First-principles data

Ni10Si2Se3S [Amm2]
functional: SG4
remark: doubtful: it includes the strain energy of another functional's geometry
energy of mixing from Ni5SiSe2 and Ni5SiS2 in the I4/mmm structure: -0.680 meV/atom